First-principles data

r2SCAN+rVV10 run on a free-standing (100) film of 6 cation layers cut from monoclinic (P21/c) HfO2, with 2 × (O replaced by NH) on each face per 27 Å² cell (remark: not checked against measurements) finished: ⟨d_bond⟩ in cation layer 1 from the surface (both faces averaged) = 2.111 angstrom, ⟨d_bond⟩ in cation layer 2 from the surface (both faces averaged) = 2.129 angstrom, ⟨d_bond⟩ in cation layer 3 from the surface (both faces averaged) = 2.127 angstrom
r2SCAN+rVV10 run on a free-standing (010) film of 6 cation layers cut from monoclinic (P21/c) Hf0.5Zr0.5O2, Hf and Zr in alternate planes, with 2 × (O replaced by 2 F) on each face per 27 Å² cell (remark: not checked against measurements) finished: ⟨d_bond⟩ in cation layer 1 from the surface (both faces averaged) = 2.085 angstrom, ⟨d_bond⟩ in cation layer 2 from the surface (both faces averaged) = 2.134 angstrom, ⟨d_bond⟩ in cation layer 3 from the surface (both faces averaged) = 2.133 angstrom
r2SCAN+rVV10 run on a free-standing (001) film of 8 cation layers cut from polar orthorhombic (Pca21) ZrO2, polar axis c, with 2 H2O taken up on each face per 27 Å² cell, faces named by its polarization as cut (remark: not checked against measurements; the film left that phase as it relaxed, and what it became depends on the search) finished: mean metal–ligand bond distance ⟨d⟩ in metal layer 1 numbered from the positive polar face = 2.138 angstrom, mean metal–ligand bond distance ⟨d⟩ in metal layer 2 numbered from the positive polar face = 2.131 angstrom, mean metal–ligand bond distance ⟨d⟩ in metal layer 3 numbered from the positive polar face = 2.128 angstrom, mean metal–ligand bond distance ⟨d⟩ in metal layer 4 numbered from the positive polar face = 2.127 angstrom, mean metal–ligand bond distance ⟨d⟩ in metal layer 5 numbered from the positive polar face = 2.127 angstrom, mean metal–ligand bond distance ⟨d⟩ in metal layer 6 numbered from the positive polar face = 2.127 angstrom
r2SCAN+rVV10 run on 5-cation-layer free-standing (110) slab of α-PbO2-structured TiO2 (Pbcn), orientation given in the axes of a 4.5 × 5.5 × 4.9 Å cell, both faces clean (remark: not checked against measurements) finished: ⟨d_bond⟩ in cation layer 1 from the surface (both faces averaged) = 1.909 angstrom, ⟨d_bond⟩ in cation layer 2 from the surface (both faces averaged) = 1.940 angstrom, ⟨d_bond⟩ in cation layer 3 from the surface (both faces averaged) = 1.942 angstrom